Calculated properties

r²SCAN run on Zr2SSe3, arsenic at the selenium position (site 3 of 3) in a sheet, 1 in every 18 substituted (remark: doubtful) finished: work function Φ = 6.19 eV